formula; space group; method; remark; net magnetic moment μ [μB per atom]
Ru2 W1; No. 11; r2SCAN+rVV10; -; 0.0
1T-IrTe2; -; r2SCAN+D4; -; 0.0
La3 Mg7 Tl4; No. 12; r2SCAN; -; 0.0
Cu3MgFe2O8; C2/m; r2SCAN+U; -; 0.4
Ga1 Hg1 Sb1 Te1; No. 160; HSE06; -; 0.0
Nb3 Sn2 Ti3; No. 155; r2SCAN; -; 0.2
TiWCu; P4/nmm; revTPSS; -; 0.0
Rb2Te5; C2/m; HSEsol; -; 0.0
Ca2CuO3; Immm; r2SCAN+U; -; 0.0
Sb3 Te2; No. 166; vdW-DF3-opt2; -; 0.0
Al2 O5 Sn1; No. 63; r2SCANh; -; 0.0
RbLaSe4; P4/nbm; HSE06; -; 0.0
Bi2 Nb2 O9 Pb1; No. 36; r2SCAN; -; 0.0
In1 S6 Sc3; No. 146; HSE06; -; 0.0
N4 Y3 Zr1; No. 65; r2SCAN; -; 0.0
Ag1 La1 Te2; No. 156; r2SCAN; -; 0.0
O8 Pd3 Zn2; No. 12; r2SCAN+U; -; 0.0
Ir1 Ta8; No. 139; optB86b-vdW; -; 0.0
BaGe3; P63/mmc; r2SCAN; -; 0.0
Al4 Ge2 Nd2 Ni1; No. 139; r2SCAN; 4f moments left out; 0.0
Si2 Te1; No. 63; vdW-DF-cx; -; 0.0
ZnSnAsP; I212121; r2SCAN; -; 0.0
Au2 Ge1 O3; No. 36; r2SCAN; -; 0.0
CuV2Te4; Pm; r2SCAN; -; 0.5
CsNa2P; Pmmn; r2SCAN+rVV10; -; 0.0
rutile SnO2; P42/mnm; r2SCANh; -; 0.0
Ga3 Pr1 Zn1; No. 119; r2SCAN; 4f moments left out; 0.0
Ca3 O12 Ti4 Y1; No. 229; r2SCAN+rVV10; -; 0.0
In1 Te3 Y1; No. 40; r2SCAN; -; 0.0
L21 ErAu2In; -; PBEsol; 4f moments left out; 0.0
ordered Hf0.5Zr4.5In; No. 47; r2SCAN; -; 0.0
As1 Eu2 I1; No. 166; r2SCAN; -; 3.5